Simulation summary

| Crystal | Symmetry | Method | Result |
|---|---|---|---|
| Rb3RhO3 | No. 63 | r2SCAN+SOC | valence spin splitting 0.00 meV; valence spin splitting coefficient α 0.00 eV Å; conduction spin splitting 0.00 meV; conduction spin splitting coefficient α 0.00 eV Å |
| Tl2BaO4 | Fd-3m | r2SCAN | mean electron mass 0.37 electron masses |
| Ru2O2F3 | C2/c | r2SCAN | elastic constant (C44) 129 GPa; elastic constant (C55) 59.2 GPa; elastic constant (C66) 66.9 GPa; elastic constant (C15) 24.6 GPa; elastic constant (C25) -38.5 GPa; elastic constant (C35) -25.9 GPa |
| MgRh3Al2 | No. 123 | r2SCAN | nearest neighbours (Rh–Al) 2.54 Å; nearest neighbours (Mg–Rh) 2.68 Å |
| ZnRh2Te4 | No. 227 | r2SCAN+rVV10 | field gradient Vzz (Zn) 0.00 ×10²¹ V/m²; field gradient Vzz (Rh) -5.48 ×10²¹ V/m²; field gradient's asymmetry (Rh) 0.00; field gradient Vzz (Te) 8.20 ×10²¹ V/m²; field gradient's asymmetry (Te) 0.00 |
| Ag2MnSnSe4 | No. 31 | r2SCAN+rVV10 shifted to the HSE06 gap | refractive index at 589 nm (along a) 2.58; refractive index at 589 nm (along b) 2.76; refractive index at 589 nm (along c) 2.97 |
| Ir5AuZn6 | No. 71 | r2SCAN | nearest neighbours (Ir–Zn) 2.58 Å; nearest neighbours (Au–Zn) 2.65 Å |
| HfTaNi6 | P-6m2 | r2SCAN | electrons per atom (filled shells, Hf 5d) 3.3; band centre from the Fermi level (filled shells, Hf 5d) -3.44 eV; electrons per atom (filled shells, Ta 5d) 4.1; band centre from the Fermi level (filled shells, Ta 5d) -3.51 eV; electrons per atom (filled shells, Ni 3d) 8.8; band centre from the Fermi level (filled shells, Ni 3d) -2.39 eV |
| CoIr3Si2 | No. 26 | r2SCAN | energy of formation -0.5 eV per atom |
| cotunnite-type MnF2 | Pnma | r2SCAN+U | mean Bader basin volume (Mn) 9.7 Å³; mean Bader basin volume (F) 11.3 Å³ |
| RbZnBe3F9 | No. 188 | r2SCAN | distance to the next valence band 0.00 eV |
| Ba2CdPuO6 | P21/c | r2SCAN | mean electron mass 38.00 electron masses |
| Sc2HfTiP4 | No. 10 | r2SCAN | elastic constant (C44) 101 GPa; elastic constant (C55) 100 GPa; elastic constant (C66) 81.0 GPa; elastic constant (C15) -29.5 GPa; elastic constant (C25) 29.4 GPa; elastic constant (C35) 0.0 GPa |
| Hf4ON | No. 14 | r2SCAN | quadrupole coupling size (N) 0.262 MHz; highest NQR line (N) 0.244 MHz |
| Hf2TiSe6 | No. 12 | r2SCAN+rVV10 | hole density of states mass 0.75 m_e; effective density of valence states at 300 K 1.6e+19 per cm³; distance to the next valence band 0.00 eV |
| Ti4AgZn | No. 123 | r2SCAN | elastic constant (C11) 204 GPa; elastic constant (C12) 52.4 GPa; elastic constant (C13) 111 GPa; elastic constant (C33) 145 GPa; elastic constant (C44) 101 GPa; elastic constant (C66) 59.3 GPa |